First-principles data

Q: What does DFT-PBEsol give for Zr2Ti4GeAs2 in #38 (+3% biaxial strain parallel to (001)) (remark: doubtful: the average over energy may be far from the value at the Fermi level itself, and can even change the other way)?
A: The density of states within about 0.2 eV of the Fermi energy is 0.479 states/eV per atom.

Task: estimate the DFT-HSE06 result for Ti3Cu2Al in #123.
Answer: density of states within about 0.2 eV of the Fermi energy 0.754 states/eV per atom, C11 125.6 GPa, C12 135.5 GPa, C13 118.6 GPa, C33 162.7 GPa and C44 67.15 GPa

Task: estimate the DFT-HSE06 result for Ca2Au2GaSn3 in #8 (pressurized to 0.5 GPa).
Answer: density of states within about 0.2 eV of the Fermi energy 0.284 states/eV per atom

Q: What does DFT-HSE06 give for HfTaSeTe3 in #6 (-1% biaxial strain parallel to (001))?
A: The density of states within about 0.2 eV of the Fermi energy is 0.381 states/eV per atom.

Task: estimate the r²SCAN+rVV10 result for V5AlC2 in #71.
Answer: density of states within about 0.2 eV of the Fermi energy 0.483 states/eV per atom

Q: What does DFT-HSE06 give for TaNbPd4 in Cmmm (-1% biaxial strain in the (001) plane)?
A: The density of states within about 0.2 eV of the Fermi energy is 0.345 states/eV per atom, the energy relative to the unstrained structure is 4.711 meV atom⁻¹ and the half-trace of the in-plane stress tensor (compression negative) is -4.800 GPa.

Task: estimate the DFT-PBEsol result for Ba2HfBiO6 in R-3.
Answer: density of states within about 0.2 eV of the Fermi energy 0.246 states/eV per atom

Q: What does DFT-PBEsol give for Ba2SrRuSe6 in #148?
A: The density of states within about 0.2 eV of the Fermi energy is 0.850 states/eV per atom, the spin polarization P close to the Fermi level is 12.74 % and the largest local spin magnetic moment μ_spin is 1.103 μ_B.